DFT results

monoclinic Au8MnCu3 [C2/m, No. 12]; HISS (remark: doubtful: the cell and its end members may not have kept one structure); mixing energy relative to Au2Cu and Au2Mn in the I4/mmm structure 10.52 meV atom⁻¹
monoclinic Au4MnCu [P2/m, No. 10]; PBEsol (remark: doubtful: the cell and its end members may not have kept one structure); mixing energy relative to Au2Cu and Au2Mn in the I4/mmm structure 27.81 meV atom⁻¹